CrVMoO6 (#102) was studied in r2SCAN+U, where its mean spins with what they induce (Cr) equals 3 μB, its mean spins with what they induce (V) equals 1 μB and its mean spins with what they induce (Mo) equals 1 μB.
Sr3Fe2O8 (R-3m) was studied in r2SCAN+U, where its mean spins with what they induce (Fe) equals 3 μB.
CsMnH3 (#194) was studied in r²SCAN (remark: With all its spins parallel, the crystal lies 64 meV per spin above this order in r2SCAN, which is far less than in the model. So its spins don't follow the model, and none of these values can be relied on), where its mean spins with what they induce (Mn) equals 4.73 μB.
Within r²SCAN, Ra2CuO3 (#71) is found to have a mean spins with what they induce (Cu) of 0.48 μB.
Within r2SCAN+U, EuIr2P2 (#154) is found to have a mean spins with what they induce (Eu) of 6.99 μB.
Within r²SCAN, ScRuSbO6 (#102) is found to have a mean spins with what they induce (Ru) of 2 μB.
NaCu2HfCl8 (#2) was studied in r2SCAN+U+rVV10, where its mean spins with what they induce (Cu) equals 0.50 μB.
Within r²SCAN, MnSn2S3 (#62) is found to have a mean spins with what they induce (Mn) of 4.89 μB.
CoGeF6 (R-3) was studied in r2SCAN+U, where its mean spins with what they induce (Co) equals 3 μB.
Within r²SCAN, Ba3IrO7 (#127) is found to have a mean spins with what they induce (Ir) of 0.99 μB.
KEuHgBi (F-43m) was studied in r2SCAN+U, where its mean spins with what they induce (Eu) equals 6.98 μB.
Li3CuAl2O6 (#12) was studied in r²SCAN, where its mean spins with what they induce (Cu) equals 2 μB.